Simulation summary

r²SCAN predicts that Al substituting for Si at the coincidence interface of Si-terminated CoSi2(111) with β-Si3N4(0001) (one solute atom per 0.49 nm², matched at 4:1 surface cells, rotated by 0°, Si3N4 strained by -1.2% and -1.2%) (remark: not checked against measurements; an idealized interface, with no sites tried inside the Si3N4; the fracture surfaces are metastable) has a free surface segregation energy, bulk CoSi2 substitutional site → CoSi2 fracture surface (negative when surface-bound) of -0.05 eV. r²SCAN gives S on the Si site at the Si-terminated CoSi2(111)/Si-terminated 3C-SiC(111) coincidence interface (one solute per 1.10 nm² of interface, lattice-matched at 9:13 surface cells with a 13.9° twist, mismatch strain of 1.5% and 1.5% taken up by SiC) (remark: not checked against measurements; an idealized interface, with no sites tried inside the SiC) a free surface segregation energy, bulk CoSi2 substitutional site → CoSi2 fracture surface (negative when surface-bound) of -2.07 eV. r²SCAN gives Cl substituting for Co at the coincidence interface of Si-terminated CoSi2(111) with Ta-terminated WC-type TaN(0001) (one solute per 0.86 nm² of interface, lattice-matched at 7:12 surface cells with a 10.9° twist, mismatch strain of -2.2% and -2.2% taken up by TaN) (remark: not checked against measurements; an idealized interface, with no sites tried inside the TaN; the conductor would break within itself first) a free surface segregation energy, bulk CoSi2 substitutional site → CoSi2 fracture surface (negative when surface-bound) of -4.05 eV.